Computed values

## bare h-La₂O₃(0001), surface O atom (bonded to 3 La, and to Si of the adsorbate; 0.5 Å above the adsorbate-free surface's top heavy atom) beside reacted Si2H6 (split into SiH3 (on O) and SiH3 (on La)), adsorbed at a surface density of 0.83 × 10¹⁴ per cm²
r2SCAN ΔSCF on r2SCAN+rVV10 geometries results
remark: its lab check passed, but had no case like this; the substrate's O line converged slowly; other products may be lower
initial-state part of the O 1s shift (relative to the substrate's own line): 1.40 eV